crystal, space group, functional, result
Sc4Te5Se, C2/m, r2SCAN+rVV10, n(Se 4p) per atom summed over filled states 4.8; occupied Se 4p band center relative to the Fermi level -4.23 eV
Sc6CS2, P21/c, DFT-r2SCAN, n(Sc 3d) per atom summed over filled states 1.9; occupied Sc 3d band center relative to the Fermi level -1.83 eV; n(C 2p) per atom summed over filled states 3.5; occupied C 2p band center relative to the Fermi level -2.77 eV; n(S 3p) per atom summed over filled states 4.7; occupied S 3p band center relative to the Fermi level -5.50 eV
ErDy2Rb3O6, C2/m, DFT-r2SCAN, n(Rb 4p) per atom summed over filled states 5.9; centre of gravity of the occupied Rb 4p states with respect to the top of the valence band -10.00 eV; n(Dy 5d) per atom summed over filled states 1.3; centre of gravity of the occupied Dy 5d states with respect to the top of the valence band -1.63 eV; n(Er 5d) per atom summed over filled states 1.3; centre of gravity of the occupied Er 5d states with respect to the top of the valence band -1.61 eV
Pd2NiAs2, Ibam, DFT-r2SCAN, n(Ni 3d) per atom summed over filled states 8.8; occupied Ni 3d band center relative to the Fermi level -2.22 eV; n(Pd 4d) per atom summed over filled states 9.2; occupied Pd 4d band center relative to the Fermi level -3.30 eV; n(As 4s) per atom summed over filled states 1.7; occupied As 4s band center relative to the Fermi level -11.38 eV
BaCaCoF6, P-31c, r2SCAN+U, n(Ba 5p) per atom summed over filled states 5.9; centre of gravity of the occupied Ba 5p states with respect to the top of the valence band -10.72 eV; n(Co 3d) per atom summed over filled states 7.1; centre of gravity of the occupied Co 3d states with respect to the top of the valence band -2.07 eV; n(F 2p) per atom summed over filled states 5.8; centre of gravity of the occupied F 2p states with respect to the top of the valence band -3.50 eV
GaCuCoTi, F-43m, DFT-r2SCAN, n(Ga 4s) per atom summed over filled states 1.2; occupied Ga 4s band center relative to the Fermi level -7.73 eV; n(Ga 4p) per atom summed over filled states 2.9; occupied Ga 4p band center relative to the Fermi level -3.67 eV
C14H11N3O2, P-1, r2SCAN+rVV10, n(N 2p) per atom summed over filled states 2.9; centre of gravity of the occupied N 2p states with respect to the top of the valence band -5.37 eV
RhRuV, P63/mmc, DFT-r2SCAN, n(V 3d) per atom summed over filled states 3.8; occupied V 3d band center relative to the Fermi level -2.46 eV; n(Ru 4d) per atom summed over filled states 7.3; occupied Ru 4d band center relative to the Fermi level -2.87 eV; n(Rh 4d) per atom summed over filled states 8.2; occupied Rh 4d band center relative to the Fermi level -3.63 eV
Zn9Pd2Ba3, Immm, DFT-r2SCAN, n(Ba 5p) per atom summed over filled states 6.0; occupied Ba 5p band center relative to the Fermi level -13.81 eV; n(Pd 4d) per atom summed over filled states 9.6; occupied Pd 4d band center relative to the Fermi level -3.05 eV; n(Zn 3d) per atom summed over filled states 10; occupied Zn 3d band center relative to the Fermi level -7.43 eV
Rb3CoNO3Cl4, Pnma, r2SCAN+U, n(Cl 3p) per atom summed over filled states 5.7; centre of gravity of the occupied Cl 3p states with respect to the top of the valence band -1.71 eV; n(O 2p) per atom summed over filled states 4.5; centre of gravity of the occupied O 2p states with respect to the top of the valence band -2.97 eV
AuPd8Fe2, Immm, DFT-r2SCAN, n(Fe 3d) per atom summed over filled states 6.3; occupied Fe 3d band center relative to the Fermi level -4.08 eV; n(Pd 4d) per atom summed over filled states 9.4; occupied Pd 4d band center relative to the Fermi level -2.64 eV; n(Au 5d) per atom summed over filled states 9.7; occupied Au 5d band center relative to the Fermi level -4.30 eV
NaBr·H2O, Pmma, r2SCAN+rVV10, n(O 2p) per atom summed over filled states 5.0; centre of gravity of the occupied O 2p states with respect to the top of the valence band -4.01 eV; n(H 1s) per atom summed over filled states 0.4; centre of gravity of the occupied H 1s states with respect to the top of the valence band -6.68 eV; n(Br 4p) per atom summed over filled states 5.7; centre of gravity of the occupied Br 4p states with respect to the top of the valence band -0.62 eV